Computed values

DD-PBE0 on HSE06 geometries gives Al on Si's site next to Ga on Si's site in diamond cubic Si (space group Fd-3m) (charge -1, spin 1/2, about C3v symmetry, nucleus: Si with 4 Si at 2.35 to 2.36 Å, 7.85 Å from the atom with the most spin, mean of 3 alike) (remark: the isotropic part lacks core polarization) an isotropic ²⁹Si hyperfine coupling a of -5.24 MHz and an axial ²⁹Si hyperfine coupling b (A∥ = a + 2b) of -1.36 MHz.